DFT results

[MACE-MPA-0 (machine-learned potential)] Y3Ni2O6 (space group I4/mmm): G_VRH = 42.74 GPa, isotropic Young's modulus in the Voigt–Reuss–Hill (VRH) scheme = 115.5 GPa, C11 = 264.3 GPa, C12 = 135.6 GPa, C13 = 43.70 GPa, C33 = 217.0 GPa